At the LDA level, Ag4In3Sn (space group Pmm2) shows a density of states within about 0.4 eV of the Fermi energy of 0.343 states/eV per atom.
According to PBEsol, Ta (space group Im-3m) has a density of states within about 0.4 eV of the Fermi energy of 1.254 states/eV per atom.